DFT results

ordered Hf$_{0.5}$Zr$_{0.5}$O$_2$ (Pc), Ta incorporated on the Hf sublattice, polar orthorhombic phase, Hf and Zr in alternate (001) planes, charge 0, spin 1/2, about C1 symmetry, nucleus: O with 1 Ta at 2.09 Å, 2 Zr at 2.14 to 2.25 Å and 1 Hf at 2.28 Å, 2.09 Å from the atom with the most spin by HSE06 hybrid DFT => ¹⁷O hyperfine coupling (A$_{xx}$ + A$_{yy}$ + A$_{zz}$)/3 2.48 MHz, anisotropic part b of the ¹⁷O hyperfine interaction (A∥ = a$_{iso}$ + 2b) -2.51 MHz, e²qQ/h for ¹⁷O -1.65 MHz, EFG asymmetry parameter η 0.77, atomic spin population (Voronoi partitioning) 0.025 electrons
SnS$_2$ under SnSSe (Se-Sn-S from the bottom), AbC CaB-stacked bilayer, sites lettered from the bottom, anions in capitals, strained to a common lattice by optB86b-vdW (remark: not checked against measurements) => electrostatic potential jump from the vacuum below to the vacuum above -343.4 mV
wurtzite GaN (P63mc), Sn on Ga's site next to a vacancy of Ga, charge +1, spin 3/2, about Cs symmetry by r2SCAN on HSE06 geometries (remark: the ground state is unsure) => total spin-up minus spin-down population of the Ga atoms -0.04 electrons, total spin-up minus spin-down population of the N atoms 3.05 electrons, total spin-up minus spin-down population of the Sn atoms 0.00 electrons
hydroxylated m-HfO$_2$($\bar{1}$11) with 2.3 terminal and 2.3 bridging OH groups per nm², band of the O-H stretch of OH bonded to Hf and Mo (one mode per cell) at the reacting site after the step O-MoF5* + H2O → O-MoF4(OH)* + HF (earlier: MoF6 binds at O-H and loses F as HF), 1.3 nm² cell by rev-vdW-DF2 (remark: not checked against measurements; other bonds also changed, which the equation doesn't show; the product may have lower forms) => infrared band strength per cell for out-of-plane polarisation 22 km/mol